PBEsol predicts that a neutral Ca_i center in trigonal CaPt3B [P-31m, No. 162] (supercell of 30 atoms) has a density of states within about 0.4 eV of the Fermi level of 0.333 states/eV per atom.
rigid-ion Morse (force field) predicts that orthorhombic NiTi2O5 [Cmcm, No. 63] (remark: doubtful: it relaxed to a cell whose proportions differ from the given one's by over 8%) has a shear modulus (Hill average) of 78.53 GPa, a Young's modulus (Hill average) of 203.7 GPa, a Poisson's ratio (Hill average) of 0.297, a longitudinal speed of sound in a polycrystal of 8.035 km/s, a transverse speed of sound in a polycrystal of 4.317 km/s and an elastic Debye temperature of 634.9 K.
PBEsol predicts that the (010) facet of monoclinic Y2Rh2Zn [C2/c, No. 15] (8.0 Å slab) has a calculated band gap of 0.00 eV.
PBEsol+D3 predicts that tetragonal In2BP3 [I-4m2, No. 119] (remark: doubtful) has a mean electron mass of 0.28 m_e.
PBEsol predicts that a neutral Ni vacancy (site 3 of 7) in CoNi7Ge4 [Pm] (24-atom cell, from the pure elements) has a defect formation energy of 0.62 eV.
LDA gives orthorhombic TaRu [Cmmm, No. 65] a density of states within about 0.2 eV of the Fermi level of 0.871 states/eV per atom and a mean Fermi velocity of 4.478 10⁵ m/s.
BEEF-vdW gives a neutral Al_Zr center in tetragonal Zr2Pd9Al [P4/mmm, No. 123] (pure-element reservoirs, 24-atom supercell) (remark: doubtful: it includes the strain energy of another functional's geometry) a defect formation energy of 0.79 eV.
SOGGA predicts that tetragonal ZrPtIn5 [P4/mmm, No. 123] has a density of states within about 0.4 eV of the Fermi level of 0.472 states/eV per atom.
As measured, SnS (Pnma) has an ionisation energy of 4.71 eV (single crystal, 300 K, XPS). HISS+SOC gives the (001) facet of tetragonal SnS [P4/nmm, No. 129] (11.5 Å slab) an ionization energy of 4.85 eV.
LDA gives the (110) facet of tetragonal Y3Cu2Al [P4/mmm, No. 123] (4.9 Å slab) a density of states within about 0.2 eV of the Fermi level of 1.202 states/eV per atom.
LDA gives the (010) facet of orthorhombic MoCr [Cmmm, No. 65] (6.4 Å slab) a net moment of 0.00 μB/atom.
TPSS predicts that As substituting for Te (next to 3 Sb) in GeBi2Sb2Te7 [P-3m1] (1 in 21) (remark: doubtful: it includes the strain energy of another functional's geometry) has a substitution energy of 0.65 eV.
r²SCAN predicts that a neutral O interstitial in ZnO [Pm-3n] (24-atom cell) has a median energy of the optical transitions of 8.818 eV.
optB88-vdW predicts that a Ge_C center in orthorhombic LuB2C [Pbam, No. 55] (1 in every 8 substituted) (remark: doubtful: it includes the strain energy of another functional's geometry) has a substitution energy of 3.99 eV.
r²SCAN predicts that a Ni_Ag center in L12 Ag3In (16.7% Ni-doped) has a density of states within about 0.4 eV of the Fermi level of 0.373 states/eV per atom.
N12-SX gives the (010) facet of monoclinic Rb2TiBr4I2 [C2/m, No. 12] (11.2 Å slab) a calculated smallest direct gap of 2.391 eV.
PET-OMat-S (machine-learned potential) predicts that Ru substituting for Pb in PbO2 [Pnma] (1 in 8) has a substitution energy of -0.35 eV.
SCAN gives PdGeSe3 [C2/m] a mean electron mass of 0.34 m_e.
HSE06 predicts that orthorhombic Cs2CuAgO2 [Fmmm, No. 69] has an energy of formation of -0.86 eV/atom.
optB88-vdW gives trigonal HfMoN2 [P312, No. 149] a density of states within about 0.4 eV of the Fermi level of 0.338 states/eV per atom.
PBEsol gives a (110) film of Cd2ZnSe3 (film thickness ca. 8 Å, Miller–Bravais indices {21-30} in the underlying hexagonal lattice) an ionization energy of 5.81 eV.
PBEsol predicts that W6Ag [C2/m] has an energy of formation of 0.33 eV/atom.
N12-SX predicts that the (110) surface of SrSiAs2 [I-42d] (7.5 Å film) has a calculated smallest direct gap of 2.001 eV.
Stillinger-Weber (force field) gives monoclinic Zn7S3TeSe3 [Cm, No. 8] a transverse speed of sound in a polycrystal of 2.594 km/s and an elastic Debye temperature of 306.6 K.